Computed values

At the optB88-vdW level, the (110) surface of Nb3V [Fm-3m] (6.8 Å film) (remark: doubtful: it includes the strain energy of another functional's geometry) shows a surface energy per unit area of 2.35 J/m^2.

According to r²SCAN+SOC, SnCa3(0001) [P63/mmc] (t_film = 11.1 Å) has a surface energy per unit area of 0.72 J/m^2.

According to vdW-DF2, Au6RhZr2(001) [C2/m] (t_film = 12.5 Å) (remark: doubtful: it includes the strain energy of another functional's geometry) has a surface energy per unit area of 1.07 J/m^2.

At the EAM (force field) level, Al5AgTi4(110) [P4/mmm] (t_film = 4.0 Å) shows a surface energy per unit area of 1.14 J/m^2.

According to LDA, AuSrP(100) [I-4m2] (t_film = 8.6 Å) (remark: doubtful: it includes the strain energy of another functional's geometry) has a surface energy per unit area of 1.04 J/m^2.

At the MS-B86bl level, AlNiScN(100) [P4/nmm] (t_film = 9.9 Å) (remark: doubtful: it includes the strain energy of another functional's geometry) shows a surface energy per unit area of 1.62 J/m^2.

At the PBEsol level, CuPt2Hf(100) [I4/mmm] (t_film = 7.9 Å) shows a surface energy per unit area of 2.53 J/m^2.

At the LDA level, AlCo2U2(100) [P4/mbm] (t_film = 10.5 Å) (remark: doubtful: it includes the strain energy of another functional's geometry) shows a surface energy per unit area of 2.50 J/m^2.

According to r²SCAN+SOC, TaHfSi(100) [P4/nmm] (t_film = 5.7 Å) has a surface energy per unit area of 2.61 J/m^2.

At the AM05 level, Hf2CN(110) [P4/nmm] (t_film = 6.8 Å) (remark: doubtful: it includes the strain energy of another functional's geometry) shows a surface energy per unit area of 1.84 J/m^2.

At the PET-OMAD-S (machine-learned potential) level, Sn2AuLi2(001) [I41/amd] (t_film = 19.6 Å) shows a surface energy per unit area of 0.90 J/m^2.

At the r²SCAN+rVV10 level, CoZrSi(100) [P4/nmm] (t_film = 9.3 Å) shows a surface energy per unit area of 2.69 J/m^2.

At the vdW-DF-cx level, Ni4IrSc5(110) [P4/mmm] (t_film = 8.8 Å) (remark: doubtful: it includes the strain energy of another functional's geometry) shows a surface energy per unit area of 1.86 J/m^2.

According to SevenNet-0 (machine-learned potential), the (110) surface of IrRh3 [Pmmm] (10.9 Å film) has a surface energy per unit area of 1.70 J/m^2.

According to HISS, Ni4TiMg3(110) [P4/mmm] (t_film = 8.4 Å) (remark: doubtful: it includes the strain energy of another functional's geometry) has a surface energy per unit area of 1.50 J/m^2.

According to r2SCAN, Al2Ga3P5(100) [Imm2] (t_film = 3.9 Å) has a surface energy per unit area of 0.76 J/m^2.

According to PBEsol, PdBaO3(010) [C2/m] (t_film = 11.3 Å) has a surface energy per unit area of 0.71 J/m^2.

At the PBEsol level, Pd2YSi(10-10) [P63/mmc] (t_film = 7.3 Å) shows a surface energy per unit area of 1.87 J/m^2.

At the HSE06 level, AlCoIrV(110) [F-43m] (t_film = 4.2 Å) (remark: doubtful: it includes the strain energy of another functional's geometry) shows a surface energy per unit area of 2.69 J/m^2.

At the WC level, TiSiC2(11-20) [P3m1] (t_film = 8.1 Å) (remark: doubtful: it includes the strain energy of another functional's geometry) shows a surface energy per unit area of 2.17 J/m^2.

At the MS0 level, the (100) surface of MgTl2Cl4 [C2/m] (11.6 Å film) (remark: doubtful: it includes the strain energy of another functional's geometry) shows a surface energy per unit area of 0.11 J/m^2.

According to LDA, IrLiCs2Br6(11-20) [P-3m1] (t_film = 7.4 Å) (remark: doubtful: it includes the strain energy of another functional's geometry) has a surface energy per unit area of 0.17 J/m^2.

At the r2SCAN level, Pd2MgCa2(100) [Immm] (t_film = 6.5 Å) shows a surface energy per unit area of 0.97 J/m^2.

According to PET-MAD-S 1.6 (machine-learned potential), GaV2C(11-20) [R-3m] (t_film = 7.3 Å) has a surface energy per unit area of 2.73 J/m^2.

At the HSEsol level, the (101) surface of Ca5Ag4Zn [P4/mmm] (10.7 Å film) (remark: doubtful: it includes the strain energy of another functional's geometry) shows a surface energy per unit area of 0.85 J/m^2.

According to HSE06, Al4Co3(11-20) [R3m] (t_film = 5.4 Å) (remark: doubtful: it includes the strain energy of another functional's geometry) has a surface energy per unit area of 1.44 J/m^2.

According to EAM (force field), CuNiCo2(11-20) [P3m1] (t_film = 6.2 Å) has a surface energy per unit area of 2.06 J/m^2.

According to r²SCAN+rVV10, CrMo4Nb(110) [P4/mmm] (t_film = 8.8 Å) has a surface energy per unit area of 3.17 J/m^2.

According to optB88-vdW, Au2CaBaAs2(11-20) [P-3m1] (t_film = 4.5 Å) (remark: doubtful: it includes the strain energy of another functional's geometry) has a surface energy per unit area of 0.88 J/m^2.

At the r2SCAN level, GaNaSi(11-20) [P63/mmc] (t_film = 8.2 Å) shows a surface energy per unit area of 0.93 J/m^2.

According to r2SCAN, SnSiO4(010) [Cmmm] (t_film = 6.4 Å) has a surface energy per unit area of 1.23 J/m^2.

According to HSE06, PbK2SSe(010) [P21/m] (t_film = 6.5 Å) has a surface energy per unit area of 0.21 J/m^2.